Computed values

* amorphous Si40O40N18C10H14 cell representing SiOCN with 11 at.% H, reaction Si-N + H2S → Si-SH + H-N of one molecule with one Si-N bond, one 1.72 Å bond picked for low TS energy, with 1 O and 3 N on the attacked Si and 1 H and 2 Si on the leaving N, whose other bonds make 116° and 116° with the reacting bond: r2SCAN on r2SCAN+rVV10 geometries (remark: barely checked against measurements; the glass is a bond-switching model; probably about 0.2 eV too low, to judge by coupled cluster on molecules; the attacked bond doesn't fully break) energy of the transition state with respect to the separated reactants (free molecule and glass) 0.47 eV, Ea (from the molecule's lowest state next to the bond) 0.69 eV
* oxidation of the Si-Si bond of cluster-model SiGe, SiF3-Si(SiH3)(GeH3)2, by the HO2⁻ ion in water, multistep oxidation in 1 M etchant with 3 extra explicit solvent waters: ωB97M-V/SMD//B3LYP-D4 (remark: this method missed its lab check) ΔG of the reactant complex vs. separated reactants (25 °C) 16.4 kJ mol⁻¹, free energy ΔG of the reaction intermediate referenced to infinitely separated reactants (adduct, 25 °C) -57.9 kJ mol⁻¹, relative Gibbs energy of TS2 at 25 °C (forming Si-O, breaking Si-Si and O-O, transferring H, separated reactants = 0) -18.5 kJ mol⁻¹, Gibbs energy ΔG of the post-reactive complex relative to the reactants at infinite separation (25 °C) -577.0 kJ mol⁻¹
* In-Ga-Zn oxide (amorphous, 1:4:1 metal atomic ratio), O atom (bonded to 3 Ga at 1.85 to 1.97 Å), non-defective cell, melt-quench realization 7: HSE06 on r2SCAN geometries (remark: such values missed their lab check; a learned potential made the glass) electric quadrupole coupling constant C_Q of the O-17 nucleus 6.36 MHz
* the aqueous cleavage of the Ge-O bond of Ge(OH)3-OSiH3 (a cluster model of SiGe's oxide) by H3PO4, 1 further explicit water, etchant at 1 mol/L, associative path: PBE0-D3(BJ)/SMD//B3LYP-D4 (remark: this method missed its lab check) ΔG of the reactant complex vs. separated reactants (25 °C) 9.3 kJ mol⁻¹, Gibbs energy of activation Δ‡G for TS1 measured from the isolated reactants (formation of the Ge-O bond, 25 °C) 20.9 kJ mol⁻¹, Gibbs free energy of the first intermediate (adduct) relative to the separated reactants at 25 °C 12.5 kJ mol⁻¹, relative Gibbs energy of TS2 (hydrogen transfer, 25 °C, separated reactants as zero) 37.7 kJ mol⁻¹, G(INT2, adduct) − G(separated reactants) at 25 °C 32.8 kJ mol⁻¹, G(TS3, Ge-O breaking) − ΣG(isolated reactants) at 25 °C 36.2 kJ mol⁻¹